rutile titania in P42/mnm, Pd substitutional on Ti (Pd_Ti), 1/8 substitution by GGA-PBEsol -> length of lattice vector a 4.593 Å, lattice constant c 2.956 Å, average nearest-neighbor distance at the 6-coordinate dopant site 1.987 Å, atomic volume change ΔΩ/Ω_0 0.380 %
2H-lead(II) iodide by r2SCAN+D3(BJ) -> length of lattice vector a 4.582 Å, lattice constant c 7.085 Å, density 5.943 g/cm^3, mean NN distance 3.242 Å, average layer-to-layer distance 7.085 Å [expt.: a = 4.54 Å, density 6.2 g/cm³ (300 K)]
TiSeTe in P-6m2 by rev-vdW-DF2 -> length of lattice vector a 3.582 Å, lattice constant c 13.17 Å
zinc-blende cadmium selenide by GGA-PBE -> length of lattice vector a 6.202 Å, density 5.329 g/cm^3, mean NN distance 2.686 Å, minimum distance between any two atoms 2.686 Å [expt.: a = 6.077 Å (zinc blende, perpendicular to surface, X-ray diffraction), density 5.74 g/cm³ (zincblende, 300 K)]